Crystal; System; Functional; Remark; ΔBE_initial(Al 2p3/2) vs. substrate peak [eV]
AlN(0001) with a 3:4 ratio of adsorbed F to top-layer Al; "surface Al atom (bonded to 3 N; 2.0 Å below the adsorbate-free surface's top heavy atom) beside reacted ZnEt2 (split into C2H5Zn (on F) and C2H5 (on Al)), surface concentration Γ = 1.00 nm⁻²"; r²SCAN ΔSCF on r²SCAN+rVV10 geometries; "its lab check passed, but had no case like this; the slab has an unscreened polarization field; the slab's own field lowers the top's lines by roughly 0.55 eV against the substrate's; other products may be lower"; 0.52